According to HSE06 on r2SCAN geometries, a Ga atom (bonded to 4 O; 3.04 Å from the defect) at interstitial H (charge +1; as a hydroxyl; nearest metals Ga at 2.3 Å, Ga at 2.4 Å, In at 2.6 Å, Ga at 3.0 Å and Ga at 3.0 Å) in non-crystalline InGaZnO₄ formed by cooling at 3 kelvin per picosecond (remark: such values missed their lab check; a learned potential made the glass) has a quadrupole coupling C_Q of ⁷¹Ga of -16.4 MHz.